DFT results

Calculations on InGaSe3 (space group P21/m, no. 11) with r2SCAN+SOC yield a valence spin splitting of 0.00 meV, a valence spin splitting coefficient α of 0.00 eV Å, a conduction spin splitting of 0.00 meV and a conduction spin splitting coefficient α of 0.00 eV Å.